DFT results

With GGA-PBE, we obtain for Pb5SnGe6Si8 (space group Pm, no. 6) a mixing enthalpy with respect to Cm Sn3Ge3Si4 and Cm Pb3Ge3Si4 of 0.349 meV atom⁻¹.